Calculated properties

## CaNiPd3O8 (space group R-3m)
r2SCAN+U shifted to the HSE06 gap results
E_onset (direct absorption, α = 1/μm): 3.22 eV
computed offset of the absorption onset above the band gap: 0.30 eV
E_onset (direct absorption, α = 10/μm): 3.55 eV
direct contribution to the absorption coefficient at 589 nm: 0.00 per μm
maximum theoretical PV efficiency for a 0.5-micrometer-thick absorber (direct absorption only): 2.5 %

## Cs2MgI2Br2 (space group I4/mmm)
r2SCAN+rVV10 shifted to the HSE06 gap results
E_onset (direct absorption, α = 1/μm): 4.42 eV
computed offset of the absorption onset above the band gap: 0.45 eV
E_onset (direct absorption, α = 10/μm): 5.47 eV
direct contribution to the absorption coefficient at 589 nm: 0.00 per μm
maximum theoretical PV efficiency for a 0.5-micrometer-thick absorber (direct absorption only): 0.0 %